Calculated properties

O3 Sr1 V1 (0 1 0) (space group P21/m, No. 11), 7.9 Å film
functional: r2SCAN
net magnetization: 0.20 μB per atom

Cu2 F8 Zr1 (space group I422, No. 97)
functional: PBEsol
net magnetization: 0.18 μB per atom

Co1 Ir2 Sc3 (0 1 0) (space group Cmmm, No. 65), 20.1 Å film
functional: HSE06
net magnetization: 0.15 μB per atom

Ti4CuAg5 (space group Amm2)
functional: r2SCAN
net magnetization: 0.41 μB per atom

Fe4 Ni1 Pd4 (0 0 1) (space group I4/mmm, No. 139), 3.6 Å film
functional: PBEsol
net magnetization: 1.62 μB per atom

Co2Pt6Ni (space group Fmmm), (010) surface, 11.2 Å film
functional: r2SCAN
net magnetization: 0.80 μB per atom

D022 VAl3 (1 0 0) (space group I4/mmm, No. 139), 5.6 Å film
functional: LDA
net magnetization: 0.10 μB per atom

Ag2 Al2 Co1 (11-20) (space group R3m, No. 160), 8.4 Å film
functional: PBEsol
net magnetization: 0.23 μB per atom

Ni1 Pd2 (space group I4/mmm, No. 139)
functional: LDA
net magnetization: 0.48 μB per atom

Hg5 Mn2 (1 0 0) (space group P4/mbm, No. 127), 14.6 Å film
functional: LDA
net magnetization: 1.11 μB per atom

VO2, (110) film, about 13 Å thick
functional: PBEsol
net magnetization: 0.33 μB per atom

Co5 Cr1 Ga4 (1 1 0) (space group P4/mmm, No. 123), 8.0 Å film
functional: optPBE-vdW
net magnetization: 0.16 μB per atom